Compound & Case & Theory & Remark & C 1s core-level binding energy relative to EF (calibrated against one experimental peak) [eV] \\
\hline
clean (110) surface of RuAl & C atom (in C4H4S; bonded to H, C and S, and to Al and Ru of the surface) of reacted thiophene (rearranged), coverage 1.00 × 10¹⁴ cm⁻² & PBEsol ΔSCF on r2SCAN+rVV10 geometries & its lab check passed, but had no case like this; other products may be lower & 284.58 \\